Formula	Space group	Case	Theory	Remark	Formation energy per atom [eV/atom]
orthorhombic Pb8Se3S3Te2	F222, No. 22	-	PBEsol	-	-0.46
SbAt3	R-3	sheet, 1 layer	optB88-vdW	-	-0.35
orthorhombic Sn3In3Ag2	C222, No. 21	-	SevenNet-l3i5 (machine-learned potential)	doubtful: it relaxed to a cell whose proportions differ from the given one's by over 8%	0.07
rhombohedral SnAl2MgO6	R3, No. 146	-	MACE-MPA-0 (machine-learned potential)	-	-2.66
triclinic CdAg2GeTe3S	P1, No. 1	-	HSE06	-	-0.30
tetragonal ZnAg2La3	P4/mmm, No. 123	-	r2SCAN	-	-0.29
monoclinic Be2CdSe2S	Cc, No. 9	-	MS2	doubtful: it includes the strain energy of another functional's geometry	-0.82
Li2GeZrSe4	P2/m	-	MACE-MPA-0 (machine-learned potential)	-	-1.04